With r²SCAN on r²SCAN+rVV10 geometries, we obtain for an F atom (bonded to 2 Zn of the surface) of reacted F2 (split into F (on Ga and Zn) and F (on Zn)) on bare amorphous InGaZnO4 (coverage 0.86 per nm²) (remark: one small patch, and a learned potential made the glass; other products may be lower) a Bader charge of F (ground state) of -0.76 e, a Bader charge of F (with the core hole, counting its charge) of -0.03 e and an adsorbate's gain of Bader electrons with the core hole (which overstates the charge transfer) of 0.26.